First-principles data

Compound & Symmetry & Case & Functional & Mean tensile surface stress (τ_11 + τ_22)/2 [N/m] \\
\hline
Zr4NbC5 & I4/mmm & (101) surface, ending in half a plane of C over Zr, C, Zr, C and Nb & r2SCAN meta-GGA & 0.2 \\